Calculated properties

| Formula | Space group | Case | Functional | Remark | Mean electron mass [electron masses] |
|---|---|---|---|---|---|
| LaYAl2O6 | R32 | - | r²SCAN | - | 1.19 |
| Cs2MnS2 | Ibam | - | LDA | - | 5.66 |
| O8SiTi3 | P2/m | -2.4% (001) biaxial strain | GFN1-xTB (tight binding) | - | 1.46 |
| MnPS3 | C2/m | - | r²SCAN | - | 1.05 |
| tetragonal O3PbTi | P4mm | -0.8% (110) biaxial strain | PBE+U | doubtful | 1.04 |
| AlN3ScY | Imm2 | - | WC | doubtful | 0.28 |
| Al4P3As | Amm2 | - | LDA | - | 0.31 |
| CsNbO6W | Imma | +1.5% (100) biaxial strain | PBEsol | - | 0.81 |